At the r2SCAN+U+rVV10 level, Na2Mn2(C2O4)(SO3)2·2H2O (C2/c) shows a conduction-band effective mass of 24.00 m_0.